Compound; Symmetry; Case; Functional; Average DOS within approximately ±0.2 eV of the Fermi level [states/eV per atom]
CaNi2P4; Fddd; (100) surface, 6.4 Å film; r2SCAN+rVV10; 0.481